DFT results

r²SCAN+rVV10 predicts that Ti2Ni3Bi3 [No. 11] has a magnetic moment per atom of 0.0 μB/atom.